Computed values

- ordered Si₀.₅Sn₀.₅ [Fm3̄m, No. 225], (001) in-plane biaxial strain of -1.5%: GFN1-xTB (tight binding) energy relative to the unstrained structure 8.535 meV/atom, ⟨σ_∥⟩ (tension positive) -4.871 GPa
- HfTi₂N₂O [I4mm, No. 107], (001) in-plane biaxial strain of -1.5%: PET-OMat-S (machine-learned potential) energy relative to the unstrained structure 8.783 meV/atom, ⟨σ_∥⟩ (tension positive) -9.237 GPa
- wurtzite AlN [P6₃mc, No. 186], ε_[112̄0] = -0.75%, uniaxial: PBEsol energy relative to the unstrained structure 0.611 meV/atom, stress along the uniaxial loading direction (positive for tension) -2.426 GPa
- LuOs₃B₂ [P6/mmm, No. 191], (101̄0) in-plane biaxial strain of +0.8%: PET-MAD-S 1.6 (machine-learned potential) energy relative to the unstrained structure 1.641 meV/atom, ⟨σ_∥⟩ (tension positive) 2.548 GPa